Computed values

r2SCAN+rVV10 run on C10H9ClCuN2O5 [C2/m] finished: V_zz(N) = -5.72 ×10²¹ V/m², η_Q(N) = 0.00, N quadrupolar coupling magnitude = 2.83 MHz, highest NQR transition frequency for N = 2.12 MHz, V_zz(Cu) = -5.49 ×10²¹ V/m², η_Q(Cu) = 0.06
DFT-r2SCAN run on Ca3SeF3 [R-3] finished: V_zz(Ca) = 1.62 ×10²¹ V/m², η_Q(Ca) = 0.37, Ca quadrupolar coupling magnitude = 1.60 MHz, highest NQR transition frequency for Ca = 0.338 MHz, V_zz(Se) = 2.91 ×10²¹ V/m², η_Q(Se) = 0.00
DFT-r2SCAN run on LaVO2(IO3)4·H2O [P2_1] finished: V_zz(La) = 9.98 ×10²¹ V/m², η_Q(La) = 0.92, La quadrupolar coupling magnitude = 49.7 MHz, highest NQR transition frequency for La = 9.68 MHz, V_zz(V) = -6.71 ×10²¹ V/m², η_Q(V) = 0.67
r2SCAN+rVV10 run on K4CdAs2 [R-3m] finished: V_zz(Cd) = -30.5 ×10²¹ V/m², η_Q(Cd) = 0.00, V_zz(As) = 11.0 ×10²¹ V/m², η_Q(As) = 0.00, As quadrupolar coupling magnitude = 82.5 MHz, highest NQR transition frequency for As = 41.3 MHz
DFT-r2SCAN run on ZrGa2Al [P4/mmm] finished: V_zz(Ga) = 6.92 ×10²¹ V/m², η_Q(Ga) = 0.41, Ga quadrupolar coupling magnitude = 28.6 MHz, highest NQR transition frequency for Ga = 14.7 MHz, V_zz(Al) = 2.37 ×10²¹ V/m², η_Q(Al) = 0.00
DFT-r2SCAN run on Fe2Ni5Rh4 [C2/m] finished: V_zz(Fe) = -0.43 ×10²¹ V/m², η_Q(Fe) = 0.97
r2SCAN+rVV10 run on RhSiTe3 [R-3] finished: V_zz(Rh) = 1.23 ×10²¹ V/m², η_Q(Rh) = 0.00, V_zz(Si) = -3.25 ×10²¹ V/m², η_Q(Si) = 0.00, V_zz(Te) = 32.6 ×10²¹ V/m², η_Q(Te) = 0.57
DFT-r2SCAN run on FeCo6Al5 [Cmmm] finished: V_zz(Fe) = -0.79 ×10²¹ V/m², η_Q(Fe) = 0.61
DFT-r2SCAN run on Li2PbSiS4 [I-42m] finished: V_zz(Li) = 0.181 ×10²¹ V/m², η_Q(Li) = 0.00, Li quadrupolar coupling magnitude = 0.176 MHz, highest NQR transition frequency for Li = 0.088 MHz, V_zz(Pb) = 1.61 ×10²¹ V/m², η_Q(Pb) = 0.00
DFT-r2SCAN run on Ba3Sr6Zn [P-3m1] finished: V_zz(Zn) = -2.68 ×10²¹ V/m², η_Q(Zn) = 0.00, Zn quadrupolar coupling magnitude = 7.90 MHz, highest NQR transition frequency for Zn = 2.37 MHz
DFT-r2SCAN run on Ce2AcCuN4 [Cmcm] finished: V_zz(Ac) = -15.7 ×10²¹ V/m², η_Q(Ac) = 0.58
DFT-r2SCAN run on Fr2KAm2Si4O14 [Cmmm] finished: V_zz(Si) = 2.39 ×10²¹ V/m², η_Q(Si) = 0.89
DFT-r2SCAN run on Au4Zn2AlSn [R-3m] finished: V_zz(Zn) = 4.99 ×10²¹ V/m², η_Q(Zn) = 0.00, Zn quadrupolar coupling magnitude = 14.7 MHz, highest NQR transition frequency for Zn = 4.42 MHz, V_zz(Al) = 1.11 ×10²¹ V/m², η_Q(Al) = 0.00
r2SCAN+U+rVV10 run on Tl2CuVCl6 [P-3m1] finished: V_zz(Tl) = 1.74 ×10²¹ V/m², η_Q(Tl) = 0.00, V_zz(Cu) = 6.44 ×10²¹ V/m², η_Q(Cu) = 0.00, Cu quadrupolar coupling magnitude = 34.3 MHz, highest NQR transition frequency for Cu = 17.1 MHz
r2SCAN+rVV10 run on Pt3GeBi5 [P31m] finished: V_zz(Ge) = -14.7 ×10²¹ V/m², η_Q(Ge) = 0.00, Ge quadrupolar coupling magnitude = 69.6 MHz, highest NQR transition frequency for Ge = 11.6 MHz
DFT-r2SCAN run on BaPt2Al [Pmmn] finished: V_zz(Ba) = -13.9 ×10²¹ V/m², η_Q(Ba) = 0.48, Ba quadrupolar coupling magnitude = 79.4 MHz, highest NQR transition frequency for Ba = 41.2 MHz, V_zz(Al) = 2.78 ×10²¹ V/m², η_Q(Al) = 0.08
DFT-r2SCAN run on Fe2Rh5Al [Pbam] finished: V_zz(Fe) = -1.87 ×10²¹ V/m², η_Q(Fe) = 0.44, V_zz(Al) = 1.08 ×10²¹ V/m², η_Q(Al) = 0.18, Al quadrupolar coupling magnitude = 3.84 MHz, highest NQR transition frequency for Al = 1.14 MHz
DFT-r2SCAN run on HfTi3CN3 [Pm-3m] finished: V_zz(Hf) = 0.00 ×10²¹ V/m², V_zz(Ti) = -3.44 ×10²¹ V/m², η_Q(Ti) = 0.00, Ti quadrupolar coupling magnitude = 20.5 MHz, highest NQR transition frequency for Ti = 4.40 MHz, V_zz(C) = 0.00 ×10²¹ V/m²
r2SCAN+rVV10 run on TlHgSbCl6 [P-31c] finished: V_zz(Tl) = -0.45 ×10²¹ V/m², η_Q(Tl) = 0.00, V_zz(Sb) = 0.48 ×10²¹ V/m², η_Q(Sb) = 0.00, Sb quadrupolar coupling magnitude = 6.36 MHz, highest NQR transition frequency for Sb = 1.91 MHz
DFT-r2SCAN run on Ta3RuPt2 [Pmma] finished: V_zz(Ru) = -6.26 ×10²¹ V/m², η_Q(Ru) = 0.12, Ru quadrupolar coupling magnitude = 69.7 MHz, highest NQR transition frequency for Ru = 20.8 MHz
DFT-r2SCAN run on NbRhPdPt [I-4m2] finished: V_zz(Nb) = -4.56 ×10²¹ V/m², η_Q(Nb) = 0.00, Nb quadrupolar coupling magnitude = 35.3 MHz, highest NQR transition frequency for Nb = 5.88 MHz, V_zz(Rh) = 2.20 ×10²¹ V/m², η_Q(Rh) = 0.00
r2SCAN+rVV10 run on C10H22Cl2N2O4 [P-1] finished: V_zz(N) = 2.45 ×10²¹ V/m², η_Q(N) = 0.39, N quadrupolar coupling magnitude = 1.21 MHz, highest NQR transition frequency for N = 1.03 MHz, V_zz(Cl) = 34.5 ×10²¹ V/m², η_Q(Cl) = 0.03
DFT-r2SCAN run on RbLu2CuSe3S [Cmcm] finished: V_zz(S) = 4.93 ×10²¹ V/m², η_Q(S) = 0.36, S quadrupolar coupling magnitude = 8.28 MHz, highest NQR transition frequency for S = 4.23 MHz
r2SCAN+rVV10 run on KYGeS3 [P2_1/m] finished: V_zz(Ge) = -9.33 ×10²¹ V/m², η_Q(Ge) = 0.22, Ge quadrupolar coupling magnitude = 44.2 MHz, highest NQR transition frequency for Ge = 7.34 MHz
DFT-r2SCAN run on Y3HfPd12 [P4/mmm] finished: V_zz(Hf) = -2.06 ×10²¹ V/m², η_Q(Hf) = 0.00, Hf quadrupolar coupling magnitude = 168 MHz, highest NQR transition frequency for Hf = 36.0 MHz
DFT-r2SCAN run on Y4RhSe2S [P2/m] finished: V_zz(Rh) = -8.80 ×10²¹ V/m², η_Q(Rh) = 0.24, V_zz(S) = -1.27 ×10²¹ V/m², η_Q(S) = 0.50, S quadrupolar coupling magnitude = 2.14 MHz, highest NQR transition frequency for S = 1.11 MHz
DFT-r2SCAN run on TiCu3Ga [Cmcm] finished: V_zz(Ti) = 0.12 ×10²¹ V/m², η_Q(Ti) = 0.25, Ti quadrupolar coupling magnitude = 0.746 MHz, highest NQR transition frequency for Ti = 0.159 MHz, V_zz(Ga) = 4.05 ×10²¹ V/m², η_Q(Ga) = 0.33
DFT-r2SCAN run on Gd2Rh2Cd [Immm] finished: V_zz(Gd) = -7.17 ×10²¹ V/m², η_Q(Gd) = 0.88, Gd quadrupolar coupling magnitude = 220 MHz, highest NQR transition frequency for Gd = 124 MHz, V_zz(Rh) = 9.80 ×10²¹ V/m², η_Q(Rh) = 0.80
DFT-r2SCAN run on K3Na2NpO6 [C2/m] finished: V_zz(Na) = 0.97 ×10²¹ V/m², η_Q(Na) = 0.23, Na quadrupolar coupling magnitude = 2.44 MHz, highest NQR transition frequency for Na = 1.23 MHz, V_zz(Np) = 3.10 ×10²¹ V/m², η_Q(Np) = 0.25
DFT-r2SCAN run on Tl4TeO5 [P-1] finished: V_zz(Te) = -13.6 ×10²¹ V/m², η_Q(Te) = 0.18
DFT-r2SCAN run on Ce2OsRhAs2O2 [P-4m2] finished: V_zz(Rh) = 4.35 ×10²¹ V/m², η_Q(Rh) = 0.00, V_zz(As) = -6.50 ×10²¹ V/m², η_Q(As) = 0.72, As quadrupolar coupling magnitude = 48.9 MHz, highest NQR transition frequency for As = 26.4 MHz
DFT-r2SCAN run on Ca12Ag6In [Im-3] finished: V_zz(Ca) = 1.24 ×10²¹ V/m², η_Q(Ca) = 0.63, Ca quadrupolar coupling magnitude = 1.23 MHz, highest NQR transition frequency for Ca = 0.251 MHz, V_zz(Ag) = 7.31 ×10²¹ V/m², η_Q(Ag) = 0.36